amorphous InGaZnO4, O atom (neighbours Ga at 1.91 Å (which has 5 O), Zn at 1.99 Å (4 O), In at 2.01 Å (5 O)), defect-free, quenched sample 2, 1 eV broadening, energy scale calibrated to ZnO's measured peak by r²SCAN with half a core hole (remark: not checked against measurements; a learned potential made the glass) → peak cross-section of the O K-edge absorption (1st of 2 peaks) 1.25 Mb, peak cross-section of the O K-edge absorption (2nd of 2 peaks) 0.54 Mb